a-SiO₂ (4.1 OH/nm²), reaction O-H* + RuCp2 → O-Ru(C5H5)* + CpH (RuCp2 = bis(cyclopentadienyl)ruthenium) at a full inhibitor layer of butylphosphonic acid (bound by BuPO3H2 + OH* → PC4H10O3* + H2O; 3.4 per nm²), 10 Pa gas pressure, 1.45 nm² cell; transition-state theory on r2SCAN+rVV10 (remark: not checked against measurements; a structure isn't fully relaxed; from a constrained structure, not a true saddle; one patch of a glass that a learned potential made; the slab has a lower form; with estimated vibrations); log10 of the pre-exponential factor for the reaction from the adsorbed state in s⁻¹ at 250 °C: 11.6; log10 of the forward rate constant from the adsorbed state (s⁻¹) at 250 °C: -54.5
bare Ru(0001), reaction CoCp(CO)2 → CoCp(CO)2* (between the inhibitors; CoCp(CO)2 = dicarbonyl(cyclopentadienyl)cobalt) at a full inhibitor layer of bis(dimethylamino)dimethylsilane (bound by SiMe2(NMe2)2 → SiC6H17N2* + ½ H2; 1.9 per nm²), 1.57 nm² cell, gas at 10 Pa; transition-state theory on r2SCAN+rVV10 (remark: not checked against measurements; from a constrained structure, not a true saddle; the inhibitors move aside, over an unknown barrier; the top may be a constrained point on the way into the layer; with estimated vibrations); log10 of the pre-exponential factor for the reaction from the adsorbed state in s⁻¹ at 250 °C: 12.1; log10 of the forward rate constant from the adsorbed state (s⁻¹) at 250 °C: 9.4
bare tungsten(110), reaction MoCl5 → MoCl4* + Cl* at a full inhibitor layer of N,N-dimethylaniline (bound by PhNMe2 → C8H10N* + ½ H2; 2.0 per nm²), less one molecule per cell,, 10 Pa gas pressure, 1.48 nm² cell; transition-state theory on r2SCAN+rVV10 (remark: not checked against measurements; with estimated vibrations); log10 of the pre-exponential factor for the reaction from the adsorbed state in s⁻¹ at 400 °C: 13.2; log10 of the forward rate constant from the adsorbed state (s⁻¹) at 400 °C: 11.6
bare Cu(111), reaction Hf(NMe2)4 → Hf(NMe2)3* + NMe2* (Hf(NMe2)4 = tetrakis(dimethylamido)hafnium) at a full inhibitor layer of pyrrole (bound by pyrrole → C4H4N* + ½ H2; 4.0 per nm²), less one molecule per cell,, 1.48 nm² cell, gas at 10 Pa; transition-state theory on r2SCAN+rVV10 (remark: not checked against measurements; from a constrained structure, not a true saddle; the inhibitors move aside, over an unknown barrier; with estimated vibrations); log10 of the pre-exponential factor for the reaction from the adsorbed state in s⁻¹ at 250 °C: 13.1; log10 of the forward rate constant from the adsorbed state (s⁻¹) at 250 °C: 8.8